When a thin (101)-oriented layer of NbRh (about 11 Å thick, with vanadium in place of the outermost niobium) is calculated with N12, the density of states within about 0.2 eV of the Fermi energy is 1.090 states/eV per atom, the electron spin polarization in an energy window around E_F is -2.22 % and the largest single-site spin moment (m_max) is 0.987 Bohr magnetons.
When the (11-20) surface of PdNiSn2 (P-3m1) (8.0 Å film) is calculated with optB86b-vdW, the density of states within about 0.2 eV of the Fermi energy is 0.646 states/eV per atom.
When SrIrNiSb2 (P4/nmm) is calculated with GGA-PBEsol, the density of states within about 0.2 eV of the Fermi energy is 0.520 states/eV per atom.
When the (101) surface of Sc3Cu2Al (P4/mmm) (12.3 Å slab) is calculated with HSE, the density of states within about 0.2 eV of the Fermi energy is 0.465 states/eV per atom.
We ran HSEsol on TaAu5 (Amm2) and found that its density of states within about 0.2 eV of the Fermi energy is 0.360 states/eV per atom.
We ran rev-vdW-DF2 on the (001) surface of MoCo8 (I4/mmm) (7.0 Å slab) (remark: doubtful) and found that its density of states within about 0.2 eV of the Fermi energy is 1.357 states/eV per atom, its electron spin polarization in an energy window around E_F is -57.98 % and its largest single-site spin moment (m_max) is 1.554 Bohr magnetons.
We ran WC on Ti4Mo3 (R-3m) and found that its density of states within about 0.2 eV of the Fermi energy is 1.666 states/eV per atom.
We ran HSE on the (001) surface of Au5Ag6Sn (Immm) (6.1 Å film) (remark: doubtful) and found that its density of states within about 0.2 eV of the Fermi energy is 0.254 states/eV per atom.